DFT results

amorphous SiO<sub>2</sub> bearing 4.1 fluorine atoms per square nanometer, reaction F* + MoCl5 → Cl* + MoFCl4, 1.45 nm² supercell, gas pressure 10 Pa / transition-state theory on r2SCAN+rVV10 (remark: this method missed its lab check on sticking probabilities; one patch of a glass that a learned potential made; the slab has a lower form) / E<sub>a</sub>(from adsorbed state, 250 °C) in the Arrhenius rate law 1.12 eV / log10(A / s⁻¹) for the reaction from the adsorbed state at 250 °C 12.0 / log k (base 10, k in s⁻¹) for the surface reaction from the adsorbed state at 250 °C 1.1 / log10 of the backward rate constant (s⁻¹) at 250 °C 8.4 / base-10 logarithm of the reactive sticking coefficient, 250 °C -10.7